| crystal | space group | functional | remark | net magnetization [μB per atom] |
|---|---|---|---|---|
| LiCr₂O₄ | C2/m, monoclinic | PBE+U | the magnetic order is undecided | 0.71 |
| NbGa₄ | P4/nmm, tetragonal | PBE | - | 0.00 |
| Na₃CrCl₆ | P3̄1c, trigonal | r2SCAN | - | 0.30 |
| NaCl-type thallium monobromide | - | vdW-DF-cx | - | 0.00 |
| Cu2Mg4TiO8 | I4/mmm | r2SCAN+rVV10 | the magnetic order is undecided | 0.00 |
| Lu₃MgN | Pm3̄m, cubic | r2SCAN | - | 0.00 |
| Mn5O4F2 | P-4m2 | r2SCAN+U | - | 0.00 |
| Sr₁₄Al₈Ge₃ | R3̄, rhombohedral | r2SCAN | - | 0.00 |
| Li2CoBr2Cl2 | Cmmm | HSE06 | - | 0.00 |
| KMoCl3 | C2/m | r2SCAN+U+rVV10 | - | 0.00 |
| Ruddlesden-Popper SrLa₂Al₂O₇ | I4/mmm, tetragonal | PBE0 | - | 0.00 |
| ThPt | Pnma, orthorhombic | PBE | - | 0.00 |
| Ba₂HfReO₆ | P4/mmm, tetragonal | r2SCAN | - | 0.00 |
| rubidium hexafluorohafnate(IV) (Rb₂HfF₆) | P3̄m1, trigonal | PBE | - | 0.00 |
| W₇Al | Im3̄m, cubic | r2SCAN | the magnetic order is undecided | 0.04 |
| LaRh₂Ir₃ | P6/mmm, hexagonal | r2SCAN | - | 0.00 |